Computed values

formula  case  theory  remark  result
reaction Ru(dmbd)(CO)3* → Ru(CH3C(CH)C(CH2)CH3)(CO)3* + H* on Ru(10-15)  dmbd: 2,3-dimethylbutadiene  harmonic transition-state theory on optB88-vdW//rev-vdW-DF2  the same calculation in rev-vdW-DF2 missed its lab check on barriers; it probably has a faster way to split  log10 of the forward rate constant in s⁻¹ at 200 °C 2.2; log10 of the forward rate constant in s⁻¹ at 300 °C 4.2; log10 of the forward rate constant in s⁻¹ at 400 °C 5.7; log10 of the site-normalized backward rate constant in s⁻¹ at unit coverages, 300 °C -12.5; log10 of the probability of reaction per surface impingement from the gas at 300 °C 0.0
the reaction CH3NHC* → CH3NC* + H* on Al/Co-terminated CoAl(110)  -  harmonic transition-state theory on rev-vdW-DF2  this method missed its lab check on barriers  log10 of the forward rate constant in s⁻¹ at 200 °C 0.2; log10 of the forward rate constant in s⁻¹ at 300 °C 2.4; log10 of the forward rate constant in s⁻¹ at 400 °C 4.0; log10 of the site-normalized backward rate constant in s⁻¹ at unit coverages, 300 °C -0.1
decomposition of surface-bound CH2C(O)O to surface-bound CHC(O)O and hydrogen adatom on Ir(211)  -  harmonic transition-state theory on RPBE//rev-vdW-DF2  -  log10 of the forward rate constant in s⁻¹ at 200 °C 11.3; log10 of the forward rate constant in s⁻¹ at 300 °C 11.8; log10 of the forward rate constant in s⁻¹ at 400 °C 12.1; log10 of the site-normalized backward rate constant in s⁻¹ at unit coverages, 300 °C 10.4
reaction NiCp2* → Ni(cyclo[CCHCHCHCH])(Cp)* + H* on Ni/Si-terminated NiSi(111) precovered with 1.3 (Cp) per nm²  slab area 1.54 × 10⁻¹⁴ cm² per cell  harmonic transition-state theory on RPBE//rev-vdW-DF2  may be too fast, as any rise to the separated fragments isn't counted  log10 of the forward rate constant in s⁻¹ at 200 °C 5.4; log10 of the forward rate constant in s⁻¹ at 300 °C 6.9; log10 of the forward rate constant in s⁻¹ at 400 °C 8.0
reaction Al(CH3CH(CH2)CH3)2(Me-amd)* → Al(CH3CH(CH2)CH3)(Me-amd)* + CH3CH(CH2)CH3* on Al-terminated θ-CuAl2(001)  Me-amd: N,N'-dimethylacetamidinate  harmonic transition-state theory on RPBE//rev-vdW-DF2  the reactant is unbound in this method, so this means little  log10 of the forward rate constant in s⁻¹ at 200 °C 2.6; log10 of the forward rate constant in s⁻¹ at 300 °C 4.3; log10 of the forward rate constant in s⁻¹ at 400 °C 5.4
reaction MoO2(acac)2* → MoO2(CH3C(O)CHC(CH2)O)(acac)* + H* on Mo(321)  acac: acetylacetonate  harmonic transition-state theory on r2SCAN+rVV10//rev-vdW-DF2  the same calculation in rev-vdW-DF2 missed its lab check on barriers  log10 of the forward rate constant in s⁻¹ at 200 °C 12.3; log10 of the forward rate constant in s⁻¹ at 300 °C 12.4; log10 of the forward rate constant in s⁻¹ at 400 °C 12.5; log10 of the site-normalized backward rate constant in s⁻¹ at unit coverages, 300 °C -4.9; log10 of the probability of reaction per surface impingement from the gas at 300 °C 0.0
dissociation of adsorbed CH3CH into adsorbed CH3 and CH on Si-terminated C49 TiSi2(021) (lattice parameters a < c < b)  -  harmonic transition-state theory on rev-vdW-DF2  this method missed its lab check on barriers  log10 of the forward rate constant in s⁻¹ at 200 °C -4.5; log10 of the forward rate constant in s⁻¹ at 300 °C -1.3; log10 of the forward rate constant in s⁻¹ at 400 °C 0.9; log10 of the site-normalized backward rate constant in s⁻¹ at unit coverages, 300 °C -9.5
elementary step CH3C(CH)N* + * → CH3CN* + CH* on Ni(111)  -  harmonic transition-state theory on optB88-vdW//rev-vdW-DF2  the same calculation in rev-vdW-DF2 missed its lab check on barriers  log10 of the forward rate constant in s⁻¹ at 200 °C 3.9; log10 of the forward rate constant in s⁻¹ at 300 °C 5.6; log10 of the forward rate constant in s⁻¹ at 400 °C 6.8; log10 of the site-normalized backward rate constant in s⁻¹ at unit coverages, 300 °C 3.9
bond scission in SiHCl* yielding SiH* + Cl* on Si-terminated TiSi(210) (axes chosen so that b < c < a)  -  harmonic transition-state theory on rev-vdW-DF2  this method missed its lab check on barriers  log10 of the forward rate constant in s⁻¹ at 200 °C 12.2; log10 of the forward rate constant in s⁻¹ at 300 °C 12.3; log10 of the forward rate constant in s⁻¹ at 400 °C 12.3; log10 of the site-normalized backward rate constant in s⁻¹ at unit coverages, 300 °C 11.9
the reaction Rh(PF3)2* → Rh(PF3)* + PF3* on Rh(211)  -  harmonic transition-state theory on RPBE//rev-vdW-DF2  the saddle is mainly another motion than the bond's breaking  log10 of the forward rate constant in s⁻¹ at 200 °C 11.3; log10 of the forward rate constant in s⁻¹ at 300 °C 11.5; log10 of the forward rate constant in s⁻¹ at 400 °C 11.6; log10 of the site-normalized backward rate constant in s⁻¹ at unit coverages, 300 °C 8.1
decomposition of surface-bound BH2Cl to surface-bound BH2 and chlorine adatom on W(110)  -  harmonic transition-state theory on rev-vdW-DF2  this method missed its lab check on barriers  log10 of the forward rate constant in s⁻¹ at 200 °C 11.4; log10 of the forward rate constant in s⁻¹ at 300 °C 11.7; log10 of the forward rate constant in s⁻¹ at 400 °C 12.0; log10 of the site-normalized backward rate constant in s⁻¹ at unit coverages, 300 °C 3.7; log10 of the probability of reaction per surface impingement from the gas at 300 °C 0.0
reaction SiI* + H* → HI* + Si* on Ru/Si-terminated CsCl-type RuSi(110)  -  harmonic transition-state theory on r2SCAN+rVV10//rev-vdW-DF2  the same calculation in rev-vdW-DF2 missed its lab check on barriers  log10 of the forward rate coefficient in s⁻¹ per surface site at 200 °C, for unit coverages of the reactants -2.8; log10 of the forward rate coefficient in s⁻¹ per surface site at 300 °C, for unit coverages of the reactants 0.0; log10 of the forward rate coefficient in s⁻¹ per surface site at 400 °C, for unit coverages of the reactants 2.0; log10 of the site-normalized backward rate constant in s⁻¹ at unit coverages, 300 °C 11.0
the reaction TiHI3* → TiI3* + H* on Al-terminated Al3Ti(110)  -  harmonic transition-state theory on RPBE//rev-vdW-DF2  the saddle has no imaginary mode on a rigid slab  log10 of the forward rate constant in s⁻¹ at 200 °C 7.1; log10 of the forward rate constant in s⁻¹ at 300 °C 8.1; log10 of the forward rate constant in s⁻¹ at 400 °C 8.9; log10 of the site-normalized backward rate constant in s⁻¹ at unit coverages, 300 °C 10.2
Mo(NH2)(HI)* → Mo(NH2)* + HI* on the Mo/N-terminated β-Mo2N(001) surface  -  harmonic transition-state theory on rev-vdW-DF2  this method missed its lab check on barriers  log10 of the forward rate constant in s⁻¹ at 200 °C 9.0; log10 of the forward rate constant in s⁻¹ at 300 °C 9.6; log10 of the forward rate constant in s⁻¹ at 400 °C 10.1; log10 of the site-normalized backward rate constant in s⁻¹ at unit coverages, 300 °C 10.8
C2H2* → 2 CH* on Si-terminated NiSi2(111)  -  harmonic transition-state theory on rev-vdW-DF2  this method missed its lab check on barriers; a much lower path may exist  log10 of the forward rate constant in s⁻¹ at 200 °C -7.9; log10 of the forward rate constant in s⁻¹ at 300 °C -4.2; log10 of the forward rate constant in s⁻¹ at 400 °C -1.6; log10 of the site-normalized backward rate constant in s⁻¹ at unit coverages, 300 °C 5.2; log10 of the probability of reaction per surface impingement from the gas at 300 °C -5.3
the reaction SiF2I* → SiF2* + I* on Si-terminated hexagonal MoSi2(10-11)  -  harmonic transition-state theory on r2SCAN+rVV10//rev-vdW-DF2  the same calculation in rev-vdW-DF2 missed its lab check on barriers; the surface itself rearranges  log10 of the forward rate constant in s⁻¹ at 200 °C 9.4; log10 of the forward rate constant in s⁻¹ at 300 °C 10.0; log10 of the forward rate constant in s⁻¹ at 400 °C 10.3; log10 of the site-normalized backward rate constant in s⁻¹ at unit coverages, 300 °C 4.0
the reaction Al(CH3CH(CH2)CH3)2(CH3O)* → Al(CH3CH(CH2)CH3)(CH3O)* + CH3CH(CH2)CH3* on Al-terminated Al3Ta(110)  -  harmonic transition-state theory on RPBE//rev-vdW-DF2  a bond is so stretched that an adsorbate may be little more than its pieces; the path may not begin at the reactant's pose  log10 of the forward rate constant in s⁻¹ at 200 °C 9.8; log10 of the forward rate constant in s⁻¹ at 300 °C 10.2; log10 of the forward rate constant in s⁻¹ at 400 °C 10.4
reaction Ti(N(CH3)2)Cl2* → Ti(N(CH3)2)Cl* + Cl* on Al-terminated γ-TiAl(110)  -  harmonic transition-state theory on optB88-vdW//rev-vdW-DF2  the same calculation in rev-vdW-DF2 missed its lab check on barriers  log10 of the forward rate constant in s⁻¹ at 200 °C 8.1; log10 of the forward rate constant in s⁻¹ at 300 °C 9.0; log10 of the forward rate constant in s⁻¹ at 400 °C 9.6; log10 of the site-normalized backward rate constant in s⁻¹ at unit coverages, 300 °C 12.0
the reaction ScCp2* → Sc(Cp)* + (Cp)* on Al/Sc-terminated Al3Sc(111)  -  harmonic transition-state theory on r2SCAN+rVV10//rev-vdW-DF2  the same calculation in rev-vdW-DF2 missed its lab check on barriers  log10 of the forward rate constant in s⁻¹ at 200 °C 5.9; log10 of the forward rate constant in s⁻¹ at 300 °C 7.2; log10 of the forward rate constant in s⁻¹ at 400 °C 8.1; log10 of the site-normalized backward rate constant in s⁻¹ at unit coverages, 300 °C 6.0
splitting of an adsorbed Si2H6 molecule into 2 SiH3 adspecies on Cu(111)  -  harmonic transition-state theory on optB88-vdW//rev-vdW-DF2  the same calculation in rev-vdW-DF2 missed its lab check on barriers; an adsorbate has partly split; it probably has a faster way to split  log10 of the forward rate constant in s⁻¹ at 200 °C 12.5; log10 of the forward rate constant in s⁻¹ at 300 °C 12.6; log10 of the forward rate constant in s⁻¹ at 400 °C 12.7
the reaction Al(CH3)3Cl* + Rh(CO)2* → Al(CH3)2Cl* + Rh(CH3)(CO)2* on Al/Rh-terminated RhAl(110)  -  harmonic transition-state theory on r2SCAN+rVV10//rev-vdW-DF2  the same calculation in rev-vdW-DF2 missed its lab check on barriers; a pose with a barely broken bond is lower  log10 of the forward rate coefficient in s⁻¹ per surface site at 200 °C, for unit coverages of the reactants 4.1; log10 of the forward rate coefficient in s⁻¹ per surface site at 300 °C, for unit coverages of the reactants 5.8; log10 of the forward rate coefficient in s⁻¹ per surface site at 400 °C, for unit coverages of the reactants 7.0
*AlH(CH3)2 + *IrF6 → *AlH(CH3)2F + *IrF5 on the mixed Al/Ir-terminated IrAl(110) surface  -  harmonic transition-state theory on r2SCAN+rVV10//rev-vdW-DF2  the same calculation in rev-vdW-DF2 missed its lab check on barriers; a bond is so stretched that an adsorbate may be little more than its pieces; the surface itself rearranges; the barrier may be far too high, as the path may not begin at the reactant's lowest pose; the saddle is mainly another motion than the bond's breaking; further bonds break past the saddle  log10 of the forward rate coefficient in s⁻¹ per surface site at 200 °C, for unit coverages of the reactants 4.4; log10 of the forward rate coefficient in s⁻¹ per surface site at 300 °C, for unit coverages of the reactants 5.8; log10 of the forward rate coefficient in s⁻¹ per surface site at 400 °C, for unit coverages of the reactants 6.8
Co(CH2CHCH2)(CO)3* → Co(CH2CHCH)(CO)3* + H* on Co/Si-terminated CoSi(100)  -  harmonic transition-state theory on optB88-vdW//rev-vdW-DF2  the same calculation in rev-vdW-DF2 missed its lab check on barriers  log10 of the forward rate constant in s⁻¹ at 200 °C 9.1; log10 of the forward rate constant in s⁻¹ at 300 °C 10.0; log10 of the forward rate constant in s⁻¹ at 400 °C 10.6; log10 of the site-normalized backward rate constant in s⁻¹ at unit coverages, 300 °C 7.1; log10 of the probability of reaction per surface impingement from the gas at 300 °C 0.0
Ta(HCl)NCl* → TaNCl* + HCl* on the N-terminated ε-TaN(10-11) surface  -  harmonic transition-state theory on rev-vdW-DF2  this method missed its lab check on barriers; a reactant or product has no intact minimum  log10 of the forward rate constant in s⁻¹ at 200 °C 9.4; log10 of the forward rate constant in s⁻¹ at 300 °C 10.0; log10 of the forward rate constant in s⁻¹ at 400 °C 10.5